[r2SCAN+rVV10] BiSeBr (space group Pnma, no. 62), at 300 K: median speed of heat-carrying phonons along the highest-κ direction = 1.1 km/s, median relaxation time of heat-carrying phonons along the highest-κ direction = 7.7 ps
[r2SCAN+U] Cr(SO4)F (space group C2/c, no. 15), at 300 K: median group velocity vg of the heat carriers in the most thermally resistive direction = 1.9 km/s, κ-weighted median phonon lifetime for transport along the least conductive direction = 3.7 ps
[r2SCAN+rVV10] Mn2VS6 (space group C2/m), at 300 K: median group velocity vg of the heat carriers in the most thermally resistive direction = 2.0 km/s, κ-weighted median phonon lifetime for transport along the least conductive direction = 38 ps
[r²SCAN] SrCoOSe (space group P6_3mc, no. 186), at 300 K: median group velocity vg of the heat carriers in the most thermally resistive direction = 1.8 km/s, κ-weighted median phonon lifetime for transport along the least conductive direction = 12 ps